Simulation summary

Crystal; Space group; Theory; Remark; Highest zone-center phonon frequency [cm-1]
hexagonal Zr4SnC2Sb; P-6m2; GGA-PBEsol; without LO-TO splitting; 562